* tetragonal Ni15In4Sn [P4/mmm, No. 123], point defect Ga_In (site 2 of 2), with 12.5% gallium: r2SCAN mean density of states in a window of roughly ±0.4 eV centred on E_F 0.718 states/eV per atom, spin polarisation of the electronic states near the Fermi level -47.11 %, total spin magnetic moment of the cell 7.808 μB, maximum atom-resolved spin moment 0.415 μB
* tetragonal YTi3Pd12 [P4/mmm, No. 123], point defect B_i^×, 32-atom supercell: PBEsol mean density of states in a window of roughly ±0.4 eV centred on E_F 0.887 states/eV per atom